Simulation summary

formula, symmetry, system, theory, result, observed
AuIn2Sn2, C2/m, "(001) face, 6.4 Å film", WC, "near-Fermi-level density of states (DOS, window half-width ≈ 0.2 eV) 0.438 states/eV per atom", -
1T-SnSe2, -, "atomically thin sheet, 4 layers", MS2, calculated band gap 0.8 eV, bulk SnSe2 (P-3m1): band gap = 1.05 eV (approximate value)
Cd2SnS3, P-3m1, "neutral cadmium-on-tin antisite (CdSn), 24-atom cell, from the pure elements", PBEsol, defect formation enthalpy ΔHf -0.3 eV, -
SnSi2Ge3, P3m1, "neutral germanium-on-tin antisite (GeSn), 24-atom cell", PBEsol, "near-Fermi-level density of states (DOS, window half-width ≈ 0.4 eV) 0.079 states/eV per atom", -